First-principles data

Compound	System	Functional	Remark	Reaction energy with the products still adsorbed, referenced to the separated reactants [eV]	E(separated products) − E(separated reactants) [eV]
a-HfO₂ with a surface OH coverage of 6.7 per nm²	reaction O-H* + Hf(NMe2)4 → O-Hf(NMe2)3* + HNMe2 (Hf(NMe2)4 = tetrakis(dimethylamido)hafnium) at a full inhibitor layer of benzotriazole (bound by benzotriazole + OH* → C6H4N3* + H2O; 4.2 per nm²), less one molecule per cell,, slab cell with a surface area of 1.19 nm²	HSE06-D3(BJ)//r²SCAN+rVV10	not checked against measurements; a surface atom is drawn up, over an unknown barrier; one patch of a glass that a learned potential made	0.77	-0.02